[PBEsol] AgCd2GaSe4 (I-42m): elastic constant C33 = 66.99 GPa, elastic constant C44 = 23.41 GPa, highest zone-centre vibration of the computed cell = 233.6 cm⁻¹, Poisson's ratio (Hill average) = 0.362, longitudinal speed of sound in a polycrystal = 3.709 km/s, transverse speed of sound in a polycrystal = 1.725 km/s
[PBEsol] Ti4SnC2Se (P-6m2): elastic constant C33 = 301.0 GPa, elastic constant C44 = 121.6 GPa, Poisson's ratio (Hill average) = 0.216, longitudinal speed of sound in a polycrystal = 7.001 km/s, transverse speed of sound in a polycrystal = 4.214 km/s, elastic Debye temperature = 578.3 K
[PBEsol] Y2ScZn3 (P4/mmm): elastic constant C33 = 106.4 GPa, elastic constant C44 = 50.11 GPa, Drude plasma energy (mean over directions) = 3.607 eV, Drude plasma energy (in the basal plane) = 3.857 eV, Drude plasma energy (along c) = 3.047 eV, resistivity times mean free path, ρλ (mean over directions) = 12.21 10⁻¹⁶ Ω m²
[HSE06] LaScAs (P4/nmm): elastic constant C33 = 140.9 GPa, elastic constant C44 = 42.23 GPa, Poisson's ratio (Hill average) = 0.239, longitudinal speed of sound in a polycrystal = 4.806 km/s, transverse speed of sound in a polycrystal = 2.814 km/s, elastic Debye temperature = 317.8 K
[PBEsol] CaAl2S4 (I422): elastic constant C33 = 147.0 GPa, elastic constant C44 = 26.46 GPa, Poisson's ratio (Hill average) = 0.254, longitudinal speed of sound in a polycrystal = 5.612 km/s, transverse speed of sound in a polycrystal = 3.223 km/s, elastic Debye temperature = 385.2 K
[LDA] hexagonal InGaO3 (P6_3/mmc): elastic constant C33 = 302.8 GPa, elastic constant C44 = 97.39 GPa, Poisson's ratio (Hill average) = 0.325, longitudinal speed of sound in a polycrystal = 6.718 km/s, transverse speed of sound in a polycrystal = 3.421 km/s, elastic Debye temperature = 510.3 K
[HSE06] MgY2ScC (P4/mmm): elastic constant C33 = 159.8 GPa, elastic constant C44 = 63.75 GPa, Poisson's ratio (Hill average) = 0.209, longitudinal speed of sound in a polycrystal = 6.311 km/s, transverse speed of sound in a polycrystal = 3.829 km/s, elastic Debye temperature = 442.9 K
[PBEsol] Ta4VC2N3 (P3m1): elastic constant C33 = 847.8 GPa, elastic constant C44 = 180.5 GPa, Poisson's ratio (Hill average) = 0.233, longitudinal speed of sound in a polycrystal = 6.808 km/s, transverse speed of sound in a polycrystal = 4.018 km/s, elastic Debye temperature = 605.8 K
[PBEsol] Ti6AlSb2 (P-62m): elastic constant C33 = 138.2 GPa, elastic constant C44 = 68.37 GPa, Poisson's ratio (Hill average) = 0.304, longitudinal speed of sound in a polycrystal = 5.769 km/s, transverse speed of sound in a polycrystal = 3.063 km/s, elastic Debye temperature = 390.4 K
[BEEF-vdW] CsLaSe2O8 (P-3m1): elastic constant C33 = 19.64 GPa, elastic constant C44 = 9.93 GPa, Poisson's ratio (Hill average) = 0.317, longitudinal speed of sound in a polycrystal = 3.006 km/s, transverse speed of sound in a polycrystal = 1.555 km/s, elastic Debye temperature = 182.2 K
[PBEsol] InAl2PAs2 (P3m1): elastic constant C33 = 136.1 GPa, elastic constant C44 = 30.93 GPa, Poisson's ratio (Hill average) = 0.282, Vickers hardness (empirical estimate) = 5.384 GPa, longitudinal speed of sound in a polycrystal = 5.361 km/s, transverse speed of sound in a polycrystal = 2.955 km/s
[PBE0] Na2Ba2BiSb (P-4m2): elastic constant C33 = 40.10 GPa, elastic constant C44 = 7.75 GPa, Poisson's ratio (Hill average) = 0.311, longitudinal speed of sound in a polycrystal = 2.869 km/s, transverse speed of sound in a polycrystal = 1.504 km/s, elastic Debye temperature = 143.8 K
[PBEsol] Sc3MgIn2 (P4/mmm): elastic constant C33 = 79.70 GPa, elastic constant C44 = 66.02 GPa, Drude plasma energy (mean over directions) = 2.591 eV, Drude plasma energy (in the basal plane) = 2.877 eV, Drude plasma energy (along c) = 1.893 eV, resistivity times mean free path, ρλ (mean over directions) = 22.43 10⁻¹⁶ Ω m²
[PBEsol] CaMg2P2O8 (P-3): elastic constant C33 = 125.7 GPa, elastic constant C44 = 26.52 GPa, Poisson's ratio (Hill average) = 0.343, longitudinal speed of sound in a polycrystal = 6.933 km/s, transverse speed of sound in a polycrystal = 3.389 km/s, elastic Debye temperature = 477.0 K
[PBEsol] Sc4SnC2Se (P-6m2): elastic constant C33 = 211.9 GPa, elastic constant C44 = 70.70 GPa, Poisson's ratio (Hill average) = 0.220, longitudinal speed of sound in a polycrystal = 6.476 km/s, transverse speed of sound in a polycrystal = 3.881 km/s, elastic Debye temperature = 498.1 K
[r²SCAN] platinum(II) sulfide (PtS) (P4_2/mmc): elastic constant C33 = 322.7 GPa, elastic constant C44 = 29.04 GPa, Poisson's ratio (Hill average) = 0.387, longitudinal speed of sound in a polycrystal = 4.364 km/s, transverse speed of sound in a polycrystal = 1.877 km/s, elastic Debye temperature = 238.0 K